Q: What does r2SCAN+rVV10 give for BiAuS2 [P2/c]?
A: The quadrupole coupling size (S) is 8.00 MHz and the highest NQR line (S) is 4.33 MHz.

Task: estimate the r²SCAN result for Sc2TiRu3 [P4/mmm].
Answer: interband ε2 (3 eV) 22 and interband ε2 (5 eV) 13